First-principles data

We ran r2SCAN+rVV10 on cerium-doped HfO$_{2}$ in the polar Pca2_1 phase, Ce on 37.5% of cation sites (zero stress, one Hf$_{20}$Ce$_{12}$O$_{64}$ special quasirandom structure (SQS)) (remark: the polar phase is strongly distorted; linear only in small fields) and found that its direction-averaged clamped-strain static permittivity is 37.2, its ε$_{11}$^S (static, a = long axis) is 24.7, its ε$_{22}$^S (static) is 30.3 and its ε$_{cc}$(0) at fixed strain, c being the polar axis is 56.6.